Calculated properties

Task: estimate the WC result for the (112̄0) face of alpha-LiGaO₂ (7.3 Å film).
Answer: E_vac − E_CBM 3.33 eV